We ran r²SCAN on a regular Si-Si bond with added H and OH near the interface of SiO2 on Si(001) (model 3) (1.6 Å from interface 1 on the Si side) (remark: one site in one model; a metastable level in HSE06; a lower structure may be missing; its rebonding leaves an atom further out short of a bond; its depth differs with its charge; the same calculation in HSE06 missed its lab check) and found that its transition level above valence band of Si (+2/+1) is 0.08 eV.
We ran r²SCAN on V_Si plus added H close to the interface between HfO₂ and Si(001) (3.1 Å deep in Si, interface 1, top HfO₂/Si(001) interface) (remark: one site in one model; the passivant doesn't stay bonded at the defect; includes a wider rearrangement of the stack; its rebonding leaves an atom further out short of a bond; the defect moves or rebonds away from this site; its depth differs with its charge; the same calculation in HSE06 missed its lab check) and found that its transition level above valence band of Si (+3/+2) is 0.29 eV.
We ran r²SCAN on a near-interface O vacancy complexed with 2 H atoms at Si₄O₅N₂/Si(001) (z = 4.7 Å into amorphous Si₄O₅N₂, with z = 0 at interface 1) (remark: one site in one model; one charge is only metastable; the passivant doesn't stay bonded at the defect; the defect moves or rebonds away from this site; its rebonding leaves an atom further out short of a bond; its depth differs with its charge; the same calculation in HSE06 missed its lab check) and found that its transition level above valence band of Si (+4/0) is -1.55 eV.
When a Si dangling bond (backed by two Si and one O) with added O near the interface of HfO2/SiO2 on Si(001) (0.6 Å into the Si from interface 1, the upper (001) face of Si against SiO2) is calculated with r²SCAN (remark: one site in one model; one charge is only metastable; a lower structure may be missing; the passivant also bonds to other atoms; the defect moves or rebonds away from this site; the same calculation in HSE06 missed its lab check), the transition level above valence band of Si (+1/0) is 1.41 eV.
When a Si vacancy near the interface of Si2N2O on Si(001) (3.5 Å into the Si from interface 1, at a site bonded to 4 Si) is calculated with TASK (remark: one site in one model; one charge is only metastable; the same calculation in HSE06 missed its lab check), the transition level above valence band of Si (-2/-3) is 1.38 eV.